DFT results

Crystal & Symmetry & Method & Remark & Energy of mixing from Y2O3 and In2O3 in the P21/m structure [meV/atom] \\
\hline
YIn3O6 & Pm & SevenNet-0 (machine-learned potential) & doubtful: the cell and its end members may not have kept one structure & -0.550 \\